## non-crystalline InGaZnO₄, Zn atom (bonded to 4 O; 3.45 Å from the defect) at an O vacancy (charge +2; the missing O was bonded to 1 In, 1 Ga and 1 Zn; nearest metals Ga at 2.1 Å, Zn at 2.1 Å, In at 2.5 Å, Ga at 3.0 Å and Zn at 3.4 Å)
r²SCAN results
remark: not checked against measurements; a learned potential made the glass; without the cell's charged background, about 0.2 eV higher per unit of positive charge; with the core hole its sign may differ
initial-state Zn 1s binding-energy shift (relative to its element's mean in the defect-free film): -0.43 eV
initial-state Zn 1s binding-energy shift (relative to the same atom without the defect): 0.09 eV